Computed values

transition-state theory on rev-vdW-DF2//r2SCAN+rVV10 run on H-covered Si(110), reaction SnCl2(g) + H* → SnHCl2* (insertion in a surface bond) at a surface Si atom, 1.25 nm² cell (remark: not checked against measurements) finished: common logarithm of the reaction rate in s⁻¹ per open site under 1 Torr of reactant gas at 400 °C = -7.3, common logarithm of the reaction rate in s⁻¹ per open site under 1 Torr of reactant gas at 600 °C = -5.3, common logarithm of the reaction rate in s⁻¹ per open site under 1 Torr of reactant gas at 800 °C = -3.9, common logarithm of the reaction rate in s⁻¹ per open site under 1 Torr of reactant gas at 1000 °C = -3.0, log10 of the rate constant (s⁻¹) for reaction from the adsorbed state at 400 °C = 0.2, log10 of the rate constant (s⁻¹) for reaction from the adsorbed state at 600 °C = 3.0
transition-state theory on r2SCAN+rVV10 run on Cl-passivated Ge(001)-(2×1), reaction H2(g) + Cl* → H* + HCl(g) (exchange with a surface group; the two bonds swap partners) at a surface Ge atom, 2.56 nm² surface cell (remark: not checked against measurements) finished: common logarithm of the barrier-crossing frequency per free site, in s⁻¹, from the gas at 1 Torr and 300 °C = -10.7, common logarithm of the barrier-crossing frequency per free site, in s⁻¹, from the gas at 1 Torr and 400 °C = -8.4, common logarithm of the barrier-crossing frequency per free site, in s⁻¹, from the gas at 1 Torr and 500 °C = -6.8
transition-state theory on RPBE//r2SCAN+rVV10 run on (010) facet of YF3, ligand transfer F* + SiCl4 → Cl* + SiFCl3, which hands Cl to a top Y atom (originally bonded to 8 F), 1.66 nm² surface cell (remark: r2SCAN+rVV10 missed its lab check on barriers) finished: log10 of the gas-surface reaction rate per open site in s⁻¹ at 1 Torr and 150 °C, gas phase as the initial state = -16.6, log10 of the gas-surface reaction rate per open site in s⁻¹ at 1 Torr and 250 °C, gas phase as the initial state = -13.3, log10 of the gas-surface reaction rate per open site in s⁻¹ at 1 Torr and 350 °C, gas phase as the initial state = -10.9
transition-state theory on HSE06-D3(BJ)//r2SCAN+rVV10 run on bilayer-stepped 4H-SiC(000-1), otherwise H-saturated, reaction PH3(g) → PH2* + H* (dissociative adsorption) at two neighbouring atoms of a step's edge (bare Si and bare Si), 2.62 nm² surface cell (remark: r2SCAN+rVV10 missed its lab check on barriers; a barrierless path may exist; a spin crossing wasn't calculated; a structure isn't fully relaxed; its electronic state is in doubt) finished: common logarithm of the barrier-crossing frequency per free site, in s⁻¹, from the gas at 1 Torr and 1100 °C = 4.5, common logarithm of the barrier-crossing frequency per free site, in s⁻¹, from the gas at 1 Torr and 1350 °C = 4.2, common logarithm of the barrier-crossing frequency per free site, in s⁻¹, from the gas at 1 Torr and 1600 °C = 4.1
transition-state theory on r2SCAN+rVV10 run on OH-covered SiO2 (101) surface (α-cristobalite model) with 4.9 (Si-O)3Si-OH groups per nm², etch step (*O)3Si(OH) + HF(g) → (*O)3SiF + H2O(g) (HF replacing OH), 1.63 nm² surface cell (remark: this method missed its lab check on barriers) finished: log10 of the gas-surface reaction rate per open site in s⁻¹ at 1 Torr and 250 °C, gas phase as the initial state = -2.6, log10 of the gas-surface reaction rate per open site in s⁻¹ at 1 Torr and 600 °C, gas phase as the initial state = -0.6, log10 of the rate constant (s⁻¹) from the adsorbed state at 25 °C = -6.8, log10 of the rate constant (s⁻¹) from the adsorbed state at 250 °C = 1.5, log10 of the rate constant (s⁻¹) from the adsorbed state at 600 °C = 5.9
transition-state theory on HSE06-D3(BJ)//r2SCAN+rVV10 run on otherwise H-terminated Si(001)-(2×1), reaction SiH2Cl2(g) → SiH2Cl* + Cl* (dissociative adsorption) at the two atoms of one dimer (bare Ge and bare Ge), 2.36 nm² surface cell (remark: r2SCAN+rVV10 missed its lab check on barriers) finished: common logarithm of the barrier-crossing frequency per free site, in s⁻¹, from the gas at 1 Torr and 400 °C = 2.4, common logarithm of the barrier-crossing frequency per free site, in s⁻¹, from the gas at 1 Torr and 600 °C = 2.2, common logarithm of the barrier-crossing frequency per free site, in s⁻¹, from the gas at 1 Torr and 800 °C = 2.1, common logarithm of the barrier-crossing frequency per free site, in s⁻¹, from the gas at 1 Torr and 1000 °C = 2.1, log10 of the rate constant in s⁻¹ from the adsorbed state at 400 °C = 9.6, log10 of the rate constant in s⁻¹ from the adsorbed state at 600 °C = 10.1
transition-state theory on HSE06-D3(BJ)//r2SCAN+rVV10 run on β-Si3N4(0001) with a NH2 coverage of 6.0 nm⁻² and a NH coverage of 6.0 nm⁻², etch step (*N)2SiF2 + CH2F2(g) → (*N)SiF3 + *N(CH2F) (CH2F2 breaking the Si-N back bond; once the site has reacted with 1 HF; the site also has a dative bond to *NH2), 1.50 nm² surface cell (remark: r2SCAN+rVV10 missed its lab check on barriers) finished: log10 of the gas-surface reaction rate per open site in s⁻¹ at 1 Torr and 25 °C, gas phase as the initial state = -47.2, log10 of the gas-surface reaction rate per open site in s⁻¹ at 1 Torr and 250 °C, gas phase as the initial state = -26.6, log10 of the gas-surface reaction rate per open site in s⁻¹ at 1 Torr and 600 °C, gas phase as the initial state = -15.4, log10 of the rate constant (s⁻¹) from the adsorbed state at 25 °C = -41.9, log10 of the rate constant (s⁻¹) from the adsorbed state at 250 °C = -19.3, log10 of the rate constant (s⁻¹) from the adsorbed state at 600 °C = -7.2
transition-state theory on HSE06-D3(BJ)//r2SCAN+rVV10 run on clean NiO(100), etch step *Ni + *OH + HBr(g) → *Ni-Br + H2O(g) (HBr turning OH into H2O; once the site has reacted with 1 HBr), 1.38 nm² surface cell (remark: not checked against measurements; a barrierless path may exist; no Hubbard U) finished: log10 of the gas-surface reaction rate per open site in s⁻¹ at 1 Torr and 250 °C, gas phase as the initial state = 2.1, log10 of the gas-surface reaction rate per open site in s⁻¹ at 1 Torr and 600 °C, gas phase as the initial state = 2.5, log10 of the rate constant (s⁻¹) from the adsorbed state at 25 °C = 0.2, log10 of the rate constant (s⁻¹) from the adsorbed state at 250 °C = 5.7, log10 of the rate constant (s⁻¹) from the adsorbed state at 600 °C = 8.6
transition-state theory on RPBE//r2SCAN+rVV10 run on AlN(10-10), with one NH2 on each top Al and one H on each top N, reaction N-AlMeCl* + NH3 → N-AlCl(NH2)* + CH4 (co-reactant's ligand exchange; following N-H* + AlMe2Cl → N-AlMeCl* + CH4; the grafted Al is bonded to one N and one NH2 of the surface), 0.93 nm² cell (remark: r2SCAN+rVV10 missed its lab check on barriers) finished: common logarithm of the barrier-crossing frequency per free site, in s⁻¹, from the gas at 1 Torr and 100 °C = -17.7, common logarithm of the barrier-crossing frequency per free site, in s⁻¹, from the gas at 1 Torr and 200 °C = -13.4, common logarithm of the barrier-crossing frequency per free site, in s⁻¹, from the gas at 1 Torr and 300 °C = -10.6, common logarithm of the barrier-crossing frequency per free site, in s⁻¹, from the gas at 1 Torr and 400 °C = -8.5
transition-state theory on HSE06-D3(BJ)//r2SCAN+rVV10 run on fluorinated α-Al2O3 (0001) surface with an F coverage of 10.2 nm⁻², ligand transfer F* + Hhfac → hfac* + HF, which hands hfac to a top Al atom (originally bonded to 2 O and 2 F), 1.37 nm² surface cell (remark: r2SCAN+rVV10 missed its lab check on barriers; the starting site has a lower form) finished: log10 of the gas-surface reaction rate per open site in s⁻¹ at 1 Torr and 150 °C, gas phase as the initial state = 3.1, log10 of the gas-surface reaction rate per open site in s⁻¹ at 1 Torr and 250 °C, gas phase as the initial state = 2.2, log10 of the gas-surface reaction rate per open site in s⁻¹ at 1 Torr and 350 °C, gas phase as the initial state = 1.7, log10 of the rate constant (s⁻¹) from the adsorbed state at 150 °C = 4.6, log10 of the rate constant (s⁻¹) from the adsorbed state at 250 °C = 6.1, log10 of the rate constant (s⁻¹) from the adsorbed state at 350 °C = 7.1